First-principles data

With r2SCAN+rVV10, we obtain for cubic BaO(100) on top of tetragonal SnO2(100) a work of separation of 0.64 J/m², a shortest distance across of 2.86 Å and an interface dipole of -2.53 eV.
Calculations on P63/mmc Pt2B(0001) on Fm-3m CrN(100) with r2SCAN+rVV10 with HSE06 band edges (remark: this method failed a lab check: a barrier's change between two metals on one substrate) yield an electron barrier of 0.65 eV and a hole barrier of 0.97 eV.
Calculations on Fd-3m Si(111) on P-3m1 CaI2(0001) with r2SCAN+rVV10 yield a shortest distance across of 3.75 Å.
With r2SCAN meta-GGA, we obtain for crystalline Ti3MoN4 on amorphous HfO2 with 4.5 O/nm² between them (remark: a learned potential made the glass; this method failed its lab check) an effective work function of 5.110 eV.